First-principles data

Crystal & Symmetry & Case & Theory & Remark & Calculated band gap E_g [eV] \\
\hline
Ge2STe & - & freestanding sheet & rMS-RPBEl & - & 0.77 \\
SrSb2 & P21/m & (010) surface, 6.5 Å film & DFT (PBEsol) & - & 0.00 \\
(11-20)-oriented CsYMnBr6 surface & P312 & 14.0 Å film & hybrid DFT (HSE06) & - & 4.73 \\
GaAlSb2 & I-42d & - & DFT (LDA) & - & 0.63 \\
Pt7Ag4 & C2/m & (001) surface, 13.4 Å film & DFT (PBEsol) & - & 0.00 \\
AgAu3Sb4Te4 & Cm & - & hybrid DFT (HSE06) & doubtful: it relaxed to a cell whose proportions differ from the given one's by over 8% & 0.00 \\
(11-20)-oriented MgCd2STe2 surface & P3m1 & 11.0 Å film & r2SCAN+D4 & - & 1.97 \\
Ir3Se2Te4 & C2/m & - & hybrid DFT (HSE06) & - & 0.00 \\